Calculated properties

Task: estimate the r²SCAN result for Al grain-boundary diffusion in the (11-21)[1-100] symmetric tilt GB of HCP Ru (remark: this method missed its lab check).
Answer: Al_Ru–V_Ru pair migration barrier along [1-100] 1.42 eV and Al_Ru–V_Ru pair migration barrier along [11-2-6] 1.42 eV